According to r²SCAN+rVV10, tetragonal Cs2UTe4 (#139) has a mean Cs Bader volume of 42.0 Å^3, a mean U Bader volume of 20.9 Å^3 and a mean Te Bader volume of 51.9 Å^3. According to r²SCAN, Nb$_2$CuC MAX phase has a mean Nb Bader volume of 13.5 Å^3, a mean Cu Bader volume of 17.7 Å^3 and a mean C Bader volume of 11.1 Å^3. According to r²SCAN, Nb4Au (Fmmm) has a mean Nb Bader volume of 17.2 Å^3 and a mean Au Bader volume of 19.9 Å^3. According to r²SCAN+rVV10, orthorhombic FrCoAmSe$_3$ (Cmcm, No. 63) has a mean Fr Bader volume of 42.1 Å^3, a mean Co Bader volume of 14.3 Å^3, a mean Am Bader volume of 20.4 Å^3 and a mean Se Bader volume of 35.6 Å^3. According to r²SCAN, YPd2AgGa2 (P-3m1) has a mean Y Bader volume of 15.5 Å^3, a mean Pd Bader volume of 21.3 Å^3, a mean Ag Bader volume of 17.0 Å^3 and a mean Ga Bader volume of 16.1 Å^3. At the r²SCAN level, monoclinic Sr$_2$YNbO$_6$ (C2/m, No. 12) shows a mean Sr Bader volume of 16.8 Å^3, a mean Y Bader volume of 12.0 Å^3, a mean Nb Bader volume of 8.8 Å^3 and a mean O Bader volume of 14.5 Å^3. At the r²SCAN level, cubic CaPdSi (P2$_1$3, No. 198) shows a mean Ca Bader volume of 14.8 Å^3, a mean Pd Bader volume of 28.5 Å^3 and a mean Si Bader volume of 20.7 Å^3. At the r²SCAN+U level, tetragonal Ca$_2$La$_2$CuTi$_3$O$_{12}$ (P4/mmm, No. 123) shows a mean Ca Bader volume of 13.3 Å^3, a mean La Bader volume of 17.2 Å^3, a mean Cu Bader volume of 8.6 Å^3, a mean Ti Bader volume of 6.7 Å^3 and a mean O Bader volume of 13.1 Å^3. According to r²SCAN+rVV10, orthorhombic KTl$_2$Cl$_3$ (Immm, No. 71) has a mean K Bader volume of 21.2 Å^3, a mean Tl Bader volume of 32.3 Å^3 and a mean Cl Bader volume of 34.5 Å^3. According to r²SCAN, SrPt3Ge (I4mm) has a mean Sr Bader volume of 16.8 Å^3, a mean Pt Bader volume of 21.9 Å^3 and a mean Ge Bader volume of 14.0 Å^3. According to r²SCAN, tetragonal Ba$_2$Mg$_3$AlSn$_4$ (P-4m2, No. 115) has a mean Ba Bader volume of 29.8 Å^3, a mean Mg Bader volume of 8.2 Å^3, a mean Al Bader volume of 20.4 Å^3 and a mean Sn Bader volume of 45.7 Å^3. At the r²SCAN+rVV10 level, monoclinic Tl$_2$NpPuS$_4$ (P2/m, No. 10) shows a mean Tl Bader volume of 30.4 Å^3, a mean Np Bader volume of 20.9 Å^3, a mean Pu Bader volume of 20.6 Å^3 and a mean S Bader volume of 28.5 Å^3. At the r²SCAN level, tetragonal TiV$_2$Re$_3$ (P4/mmm, No. 123) shows a mean Ti Bader volume of 8.8 Å^3, a mean V Bader volume of 9.1 Å^3 and a mean Re Bader volume of 19.3 Å^3. At the r²SCAN level, Y3Pd2Al7 (R-3m) shows a mean Y Bader volume of 16.7 Å^3, a mean Pd Bader volume of 27.0 Å^3 and a mean Al Bader volume of 17.4 Å^3. According to r²SCAN, rhombohedral La$_3$Pd$_2$Al$_7$ (R-3m, No. 166) has a mean La Bader volume of 23.0 Å^3, a mean Pd Bader volume of 26.2 Å^3 and a mean Al Bader volume of 17.7 Å^3. At the r²SCAN+rVV10 level, cubic Ba$_3$GaO (Pm-3m, No. 221) shows a mean Ba Bader volume of 30.1 Å^3, a mean Ga Bader volume of 51.3 Å^3 and a mean O Bader volume of 15.8 Å^3.